Computed values

Q: What does r²SCAN+rVV10 give for Li8InGa7Te16 (space group P1)?
A: The bulk modulus B0 is 30 GPa.

Q: What does DFT-r2SCAN give for Pd4ZnAl3 (space group No. 139)?
A: The energy width of the hyperbolic regime is 0.00 eV, the chroma C* is 47, the L* is 84, the a* (redness/greenness) is 5, the colour coordinate b* is 47 and the smallest principal plasma frequency ħω_p is 7.99 eV.